Computed values

| Compound | Case | Method | Remark | Shortest Al–C bond length [Å] | Largest bonded Al–C distance [Å] | Minimum Al–F bond distance to the substrate [Å] | Maximum bond length r_max(Al–F_surf) [Å] | Vertical position with respect to the top non-H surface atom prior to adsorption [Å] |
|---|---|---|---|---|---|---|---|---|
| Si(100)-(2×1):F with F–Si–Si–F dimers | Al atom (in C4H10Al; bonded to 2 C, and to 2 F of the surface) of reacted AlEt3 (split into C4H10AlF (with F from the slab, on F) and C2H5 (on Si)), at a coverage of 0.85/nm² | r²SCAN+rVV10 | other products may be lower | 1.94 | 1.95 | 1.73 | 2.03 | 0.6 |